Simulation summary

Compound, Symmetry, Case, Method, Result
Th2CAs, "R-3m, rhombohedral", -, r2SCAN+rVV10, density 9.98 g cm⁻³; E_hull (compound itself excluded from the hull) 5 meV/atom; cohesion energy 6.89 eV per atom; DOS at EF 0.45 per eV per atom
ZnBeSnSiN4, Pc, Li on Be's site, "r2SCAN, against HSE06's band edges", acceptor transition level of the dopant relative to the valence-band maximum 0.78 eV; deepest defect level measured from the nearest band edge 0.78 eV